DFT results

According to r²SCAN and r²SCAN+rVV10, orthorhombic NH4Al(CO3)(OH)2 (space group Pnma) has an electronic permittivity of 2.46, an ionic permittivity of 3.11, a refractive index of 1.57, a birefringence of 0.131, a reflectance below the gap of 0.049 and an electronic polarisability of 8.58 Å³ per formula unit. According to r²SCAN, triclinic Li4 O5 Te1 (space group P-1) has a static dielectric constant of 16.9. According to r²SCAN, tetragonal Ga1 Mo1 O6 Sb1 (space group P42nm) has a formation energy of -1.85 eV/atom. According to r²SCAN, La4N2S3 (space group Pnnm) has an electronic permittivity of 6.32, an ionic permittivity of 13.0, a refractive index of 2.51, a birefringence of 0.056, a reflectance below the gap of 0.186 and an electronic polarisability of 32.8 Å³ per formula unit. At the r²SCAN level, L12 Pt3Zn shows a plasma energy of 6.6 eV, a root mean square Fermi speed of 0.51 ×10⁶ m/s, a states of both spins at Fermi level of 0.94 per eV per atom, an electron phonon coupling lambda of 0.55, a transport electron phonon coupling of 0.58 and a phonon energy below which half of the transport coupling lies of 11 meV. According to r²SCAN+rVV10, H14SiC4N2F6 (space group P-1) (remark: without LO-TO splitting) has a highest zone-center phonon frequency of 3438 cm-1. At the r²SCAN level, zircon ThGeO4 shows a rms displacement at 298 K (Th, c) of 0.057 Å, a rms displacement at 298 K (Th, perpendicular to c) of 0.065 Å, a rms displacement at 298 K (Ge, c) of 0.053 Å, a rms displacement at 298 K (Ge, perpendicular to c) of 0.069 Å, a rms displacement at 298 K (O, c) of 0.076 Å and a rms displacement at 298 K (O, perpendicular to c) of 0.098 Å. According to r²SCAN+U, triclinic Fe1 Ga3 La4 O12 (space group P-1) has a vibrational free energy (50 K) of 58 meV/atom, a vibrational free energy (100 K) of 56 meV/atom, a vibrational free energy (200 K) of 46 meV/atom, a vibrational free energy (298 K) of 27 meV/atom, a vibrational free energy (600 K) of -67 meV/atom and a vibrational free energy (1000 K) of -248 meV/atom. At the r²SCAN+SOC level, La2PtO4 (space group Cmce) (remark: The undoped crystal's own electrons and holes change the coefficient by 10 μV/K or more up to 10¹⁸ per cm³ at 600 K and up to 10²⁰ at 900 K, and the second set's often at heavier doping and lower temperature too. Those values, of which some even have their sign reversed, hang on the gap, and on giving electrons and holes the same relaxation time. r2SCAN usually makes a gap too narrow. HSE06 gives these bands a gap of 1.76 eV) shows a undoped carriers of each sign (600 K) of 5.5e+17 per cm³ and a undoped carriers of each sign (900 K) of 9.4e+18 per cm³. At the HSE06+SOC level, hole transport in pyrite-type MgO2 shows a Seebeck coefficient at 600 K (doping 1e+18 per cm³) of 841 μV/K, a Seebeck coefficient at 600 K (doping 1e+19 per cm³) of 643 μV/K, a Seebeck coefficient at 600 K (doping 1e+20 per cm³) of 444 μV/K and a Seebeck coefficient at 600 K (doping 1e+21 per cm³) of 248 μV/K. According to r²SCAN+U, CaMn2O4 (space group Pbcm) (remark: without LO-TO splitting) has a highest zone-center phonon frequency of 717 cm-1. According to r²SCAN+rVV10, triclinic Ga1 P1 S2 Se2 (space group P1) (at 300 K) has a frequency below which heat is carried (50%) of 42 cm-1 and a frequency below which heat is carried (90%) of 81 cm-1. At the r²SCAN+SOC level, electrons in AgAsTeO6 (space group P-31c) (remark: The undoped crystal's own electrons and holes change the coefficient by 10 μV/K or more up to 10¹⁸ per cm³ at 900 K, and the second set's often at heavier doping and lower temperature too. Those values hang on the gap, and on giving electrons and holes the same relaxation time. r2SCAN usually makes a gap too narrow. HSE06 gives these bands a gap of 2.06 eV) shows a Seebeck coefficient at 600 K (doping 1e+18 per cm³) of -452 μV/K, a Seebeck coefficient at 600 K (doping 1e+19 per cm³) of -260 μV/K and a Seebeck coefficient at 600 K (doping 1e+20 per cm³) of -98 μV/K. At the r²SCAN level, IrO2F (space group Cc) shows a mean phonon frequency of 373 cm-1, a Debye temperature of the mean phonon frequency of 715 K, a widest phonon gap of 170 cm-1, a zero point energy of 69.3 meV/atom and an isochoric specific heat at 298 K of 0.308 J/(g K). At the r²SCAN+SOC level, alpha-Ta2C (space group P-3m1) (remark: The undoped crystal's own electrons and holes change the coefficient by 10 μV/K or more up to 10²¹ per cm³ at 300 K, up to 10²¹ at 600 K and up to 10²¹ at 900 K, and the second set's often at heavier doping and lower temperature too. Those values, of which some even have their sign reversed, hang on the overlap, and on giving electrons and holes the same relaxation time. r2SCAN can close a real gap. HSE06 gives these bands no gap) shows a undoped Seebeck coefficient with scattering by density of states (300 K) of -10 μV/K, a undoped Seebeck coefficient with scattering by density of states (600 K) of -27 μV/K and a undoped Seebeck coefficient with scattering by density of states (900 K) of -37 μV/K. At the r²SCAN+rVV10 level, cubic Ag3 Nb1 S4 (space group P-43m) (at 300 K) shows a cubic forces at classical thermal displacements percent of harmonic of 19, a four phonon percent of heat carrying phonons scattering of 38 and a tunnelling percent of conductivity of 5.